MoVS4 (P-6m2) by rev-vdW-DF2 (remark: doubtful: it includes the strain energy of another functional's geometry) => formation energy -1.04 eV/atom
Lu4Ti3O12 (R-3), -2% biaxial strain in the (0001) plane by SevenNet-0+D3(BJ) (machine-learned potential) => volume 10.8 Å³/atom
tetragonal AuAg9InSn (#99), +2% strain along the [001] axis, no transverse cell relaxation by DFT-r2SCAN => mean distance to the nearest neighbour 2.945 Å, shortest distance from Sn to its first shell of neighbours 2.981 Å, longest distance from Sn to its first shell of neighbours 3.021 Å
orthorhombic HfTiSi2 (#47) by DFT-PBE => density of states within about 0.2 eV of the Fermi level 0.516 states/eV per atom, mean Fermi velocity 4.329 10⁵ m/s